According to r2SCAN+rVV10, tricarbonyl(trimethylenemethane)ruthenium adsorbed on a full inhibitor layer of butanoic acid (bound by nPrCOOH + OH* → C4H7O2* + H2O; 0.7 per nm²) on methylated amorphous SiO₂ as a model for SiOCH, with 2.8 Si–CH₃ nm⁻² and 1.4 OH nm⁻² (1.45 nm² cell) (remark: one patch of a glass that a learned potential made; the slab may have a lower form) has a shortest H–Si distance between the molecule and the surface (H in the molecule, Si in the surface) of 2.94 angstrom, a height of the precursor Ru atom above the topmost heavy atom of the undisturbed layer of 1.0 angstrom and a total Bader charge of the adsorbed molecule of -0.01 e.